Crystal  Symmetry  Case  Functional  Remark  Substitution energy [eV]
Ba₃Sn₂O₇  I4/mmm, No. 139  bismuth-on-tin substitution, 1 out of 4  PBEsol  -  2.57
Ti3Ag  P4/nmm  Cd substituting for Ag, 1 in 8  PET-OMat-S (machine-learned potential)  -  -0.08
HfSnS₄  P3m1, No. 156  niobium-on-hafnium substitution (site 1 of 2), 1 out of 6  r2SCAN+D3(BJ)  -  2.50
PdAl₂  Fm3̄m, No. 225  ruthenium-on-aluminum substitution, 1 out of 32  MS1  doubtful: it includes the strain energy of another functional's geometry  2.30
15R-zinc monosulfide  -  silver-on-zinc substitution (site 4 of 5), 1 out of 15  PBEsol  -  2.31
TiPt₅P  P4/mmm, No. 123  sulfur-on-phosphorus substitution, 1 out of 4  PBEsol  -  1.92
ordered BeHg₀.₅Zn₀.₅Te₂  P3m1, No. 156  bismuth-on-tellurium substitution (next to 1 Be and 3 Zn), 1 out of 16  SevenNet-0 (machine-learned potential)  -  1.33
In₃B₃P₅As  P3m1, No. 156  cadmium-on-indium substitution (site 2 of 3), 1 out of 9  r2SCAN+SOC  -  0.20